compound & space group & system & method & E$_{strained}$ − E$_{unstrained}$ [meV/atom] & uniaxial stress (tension positive) [GPa] \\
\hline
monoclinic Si$_5$Ge$_3$Sn$_2$ & Cm, #8 & -0.75% axial strain in the [001] direction & GFN1-xTB (tight binding) & 0.465 & -0.830 \\